Simulation summary

When MoNb (#65) is calculated with RPA@r2SCAN, the ΔE relative to the CsCl-type structure is 43.04 meV/atom.